Calculated properties

Ag2 Se3 Te2 in P-1
functional: r²SCAN+rVV10
formation energy: 0.03 eV per atom

Au1 Bi2 Pd8 in C2/m
functional: r²SCAN
permittivity at 633 nm (ε1): -7.2
permittivity at 633 nm (ε2): 21

Ba3CuTa2O9 in C2/m
functional: r²SCAN
volume: 13.7 Å³ per atom

KBa4Sb3O in I4/mcm
functional: r²SCAN+rVV10 shifted to the HSE06 gap
calculated onset above band gap: 0.36 eV
onset of direct absorption at 10 per μm: 2.40 eV
direct absorption at 589 nm: 2.0 per μm
efficiency of an ideal solar cell 0.5 μm thick by direct absorption: 21.0 %

Ca1 Cu3 Pt2 in P6/mmm
functional: r²SCAN
calculated band gap with spin-orbit coupling: 0.00 eV

Hf1 Ru4 Sc3 in R-3m
functional: r²SCAN
resistivity times mean free path along worst axis: 8.74 ×10⁻¹⁶ Ω m²

Cs2 O4 Os1 Rb1 in C2
functional: r²SCAN
energy above hull: 6 meV/atom
cohesive energy: 4.19 eV/atom
density: 5.63 g/cm³
formation energy with spin-orbit coupling: -1.495 eV/atom

At1 Bi2 O4 Y1 in P4/mmm
functional: r²SCAN
mean Bader charge (Y): 2.29 e
mean Bader charge (Bi): 1.79 e
mean Bader charge (O): -1.32 e
mean Bader charge (At): -0.58 e